DFT results

DD-PBE0 on HSE06 geometries predicts that C on N's site next to C on N's site in β-Si3N4 in P63/m (charge -1, spin 1/2, on the N site with 3 Si at a mean 1.73 Å and the N site with 3 Si at a mean 1.73 Å, about C3h symmetry, nucleus: N with 3 Si at 1.70 to 1.74 Å, 2.89 Å from the atom with the most spin, mean of 3 alike) (remark: this charge is never the stable one) has an isotropic part of the nitrogen-14 hyperfine tensor of -2.43 MHz, a nitrogen-14 anisotropic hyperfine parameter (A∥ − a)/2 of 0.35 MHz, an e²Qq/h (¹⁴N) of -2.19 MHz and a local spin population from Voronoi analysis of 0.002 electrons.

r2SCAN on HSE06 geometries predicts that a Li substitutional on Ga (LiGa) in GaN (charge 0, spin 1, about Cs symmetry, nucleus: N with 3 Ga at 1.95 Å and 1 Li at 2.33 Å, with the most spin, mean of 2 alike) (remark: in a test radical the isotropic part was over 25% off the all-electron value) has an isotropic part of the nitrogen-14 hyperfine tensor of 22.0 MHz and a nitrogen-14 anisotropic hyperfine parameter (A∥ − a)/2 of 15.2 MHz.

DD-PBE0 on HSE06 geometries predicts that interstitial C in wurtzite AlN in P63mc (charge 0, spin 1, about Cs symmetry, nucleus: N with 1 C at 1.31 Å and 2 Al at 1.81 to 1.86 Å, 1.31 Å from the atom with the most spin) (remark: the ground state is unsure) has an isotropic part of the nitrogen-14 hyperfine tensor of 7.51 MHz, a nitrogen-14 anisotropic hyperfine parameter (A∥ − a)/2 of 9.14 MHz, an e²Qq/h (¹⁴N) of 1.29 MHz and a local spin population from Voronoi analysis of 0.648 electrons.